DFT results

compound	symmetry	method	remark	heat of formation [eV per atom]
Ti2CSi	Pmc2_1	PET-OMat-S (machine-learned potential)	-	-0.48
HfTaTiVSi8	Cm	DFT (PBEsol)	-	-0.50
BeZn2S3	P3m1	DFT (PBEsol)	-	-0.88
CrAsBr	P3m1	MACE-MPA-0 (machine-learned potential)	doubtful: it includes the strain energy of another functional's geometry	-0.19